DFT results

Formula; System; Theory; Remark; Nearest surface Ru distance from adsorbate Si [Å]; Si-H bond length of the adsorbed species [Å]
SiH on Ru(0001) with 11.8 preadsorbed F atoms per nm²; 1.02 nm² cell; rev-vdW-DF2; an adsorbed state may be short-lived; 2.35; 1.49